DFT results

When Ba2TiSnO6 (space group Fm-3m) is calculated with rigid-ion Morse (force field), the GH is 88.36 GPa, the E_Hill is 223.6 GPa, the polycrystalline Poisson's ratio ν (Hill average) is 0.265, the polycrystalline longitudinal sound velocity is 6.443 km/s, the transverse wave speed cT in a polycrystalline solid is 3.643 km/s and the θD^el is 507.9 K.
When Ni6Co3Cu2Al (space group Immm) is calculated with EAM (force field), the GH is 63.36 GPa, the E_Hill is 166.8 GPa, the highest zone-center phonon frequency of the computed cell is 332.8 cm^-1, the ΔE_mix vs. Immm Ni6Cu5Al and Immm Ni6Co5Al is 6.997 meV per atom, the polycrystalline Poisson's ratio ν (Hill average) is 0.316 and the polycrystalline longitudinal sound velocity is 5.346 km/s.
When Ba2Au6ZnGa (space group R-3m) is calculated with PET-MAD-S 1.6 (machine-learned potential), the GH is 19.25 GPa, the E_Hill is 53.00 GPa, the elastic stiffness constant C11 is 110.4 GPa, the elastic stiffness constant C12 is 56.79 GPa, the elastic stiffness constant C13 is 55.82 GPa and the elastic stiffness constant C33 is 91.25 GPa.
When ordered PbSn2S1.5Se1.5 (space group P-3m1) is calculated with MACE-MPA-0 (machine-learned potential), the GH is 20.56 GPa, the E_Hill is 54.11 GPa, the elastic stiffness constant C11 is 75.03 GPa, the elastic stiffness constant C12 is 30.39 GPa, the elastic stiffness constant C13 is 41.17 GPa and the elastic stiffness constant C33 is 64.61 GPa.
We ran PET-MAD-S 1.6 (machine-learned potential) on La2PbGe2 (space group P4/mbm) and found that its GH is 28.59 GPa, its E_Hill is 73.01 GPa, its elastic stiffness constant C11 is 80.26 GPa, its elastic stiffness constant C12 is 41.59 GPa, its elastic stiffness constant C13 is 35.53 GPa and its elastic stiffness constant C33 is 107.9 GPa.
When ordered Sn0.25Ge0.5Si0.25S2 (space group P2) is calculated with PET-OMat-S (machine-learned potential), the GH is 13.35 GPa, the E_Hill is 31.88 GPa, the highest zone-center phonon frequency of the computed cell is 521.7 cm^-1, the polycrystalline Poisson's ratio ν (Hill average) is 0.194, the polycrystalline longitudinal sound velocity is 3.485 km/s and the transverse wave speed cT in a polycrystalline solid is 2.147 km/s.
We ran PET-MAD-S 1.6 (machine-learned potential) on ScZnSn (space group Pnma) and found that its GH is 35.32 GPa, its E_Hill is 91.27 GPa, its polycrystalline Poisson's ratio ν (Hill average) is 0.292, its polycrystalline longitudinal sound velocity is 4.362 km/s, its transverse wave speed cT in a polycrystalline solid is 2.364 km/s and its θD^el is 289.1 K.
We ran PET-MAD-S 1.6+D3(BJ) (machine-learned potential) on Cu4Hg2Si2Te5S3 (space group P1) and found that its GH is 19.77 GPa, its E_Hill is 52.90 GPa, its highest zone-center phonon frequency of the computed cell is 476.3 cm^-1, its ΔE_mix vs. Pmn21 Cu2HgSiS4 and Pmn21 Cu2HgSiTe4 is 33.02 meV per atom, its polycrystalline Poisson's ratio ν (Hill average) is 0.338 and its polycrystalline longitudinal sound velocity is 3.615 km/s.
We ran MACE-MPA-0 (machine-learned potential) on Li9SiGe2 (space group Immm) and found that its GH is 19.41 GPa, its E_Hill is 47.68 GPa, its highest zone-center phonon frequency of the computed cell is 398.2 cm^-1, its ΔE_mix vs. Fm-3m Li3Ge and Fm-3m Li3Si is 1.168 meV per atom, its polycrystalline Poisson's ratio ν (Hill average) is 0.228 and its polycrystalline longitudinal sound velocity is 5.046 km/s.
When ordered Ba1.5Sr1.5SnO (space group R-3m) is calculated with DFT-PBEsol, the GH is 33.21 GPa, the E_Hill is 79.87 GPa, the elastic stiffness constant C11 is 89.78 GPa, the elastic stiffness constant C12 is 22.33 GPa, the elastic stiffness constant C13 is 22.12 GPa and the elastic stiffness constant C33 is 90.20 GPa.
When SnPbTi2O6 (space group I4mm) is calculated with DFT-r2SCAN, the GH is 43.66 GPa, the E_Hill is 109.8 GPa, the ΔE_mix vs. P4mm PbTiO3 and P4mm SnTiO3 is -2.939 meV per atom, the polycrystalline Poisson's ratio ν (Hill average) is 0.258, the polycrystalline longitudinal sound velocity is 4.546 km/s and the transverse wave speed cT in a polycrystalline solid is 2.598 km/s.
We ran DFT-r2SCAN on SrWO4 (space group P2/c) (remark: doubtful: the cell may not be fully relaxed) and found that its GH is 31.37 GPa and its E_Hill is 84.27 GPa.
We ran SevenNet-l3i5 (machine-learned potential) on Ru4Ni3PtAl8 (space group I4/mmm) and found that its GH is 55.50 GPa, its E_Hill is 151.5 GPa, its highest zone-center phonon frequency of the computed cell is 426.4 cm^-1, its ΔE_mix vs. P4/mmm RuPtAl2 and P4/mmm RuNiAl2 is -6.108 meV per atom, its polycrystalline Poisson's ratio ν (Hill average) is 0.365 and its polycrystalline longitudinal sound velocity is 5.776 km/s.
When Na5CuN2 (space group I4/mmm) is calculated with MACE-MPA-0 (machine-learned potential), the GH is 15.53 GPa, the E_Hill is 39.53 GPa, the highest zone-center phonon frequency of the computed cell is 633.9 cm^-1, the polycrystalline Poisson's ratio ν (Hill average) is 0.273, the polycrystalline longitudinal sound velocity is 5.226 km/s and the transverse wave speed cT in a polycrystalline solid is 2.921 km/s.
When Ba2SrLu2O5Te (space group I4/mmm) is calculated with MACE-MPA-0 (machine-learned potential), the GH is 22.99 GPa, the E_Hill is 62.10 GPa, the highest zone-center phonon frequency of the computed cell is 672.2 cm^-1, the ΔE_mix vs. P4/mmm Sr3Lu2O5Te and P4/mmm Ba3Lu2O5Te is -10.68 meV per atom and the polycrystalline Poisson's ratio ν (Hill average) is 0.351.
We ran SevenNet-l3i5+D3(BJ) (machine-learned potential) on Ba2LuInO5 (space group Cm) and found that its GH is 37.20 GPa, its E_Hill is 95.70 GPa, its highest zone-center phonon frequency of the computed cell is 583.6 cm^-1, its ΔE_mix vs. C2/m Ba2Lu2O5 and C2/m Ba2In2O5 is -3.730 meV per atom, its polycrystalline Poisson's ratio ν (Hill average) is 0.286 and its polycrystalline longitudinal sound velocity is 4.290 km/s.